Formula; Symmetry; Case; Theory; Defect formation energy [eV]
orthorhombic Ti3CN2; Immm; neutral V_{N}, nitrogen-rich environment; r2SCAN meta-GGA; 2.94
orthorhombic AgSbS; Pnma; neutral V_{S}, sulfur-rich environment; r2SCAN meta-GGA; 1.07
tetragonal NiTiTeO6; P4_2nm; neutral V_{O}, oxygen-rich environment; r²SCAN+U; 2.85
orthorhombic Dy3Rh2Ga9; Immm; neutral V_{Ga}, gallium-rich environment; r2SCAN meta-GGA; 1.36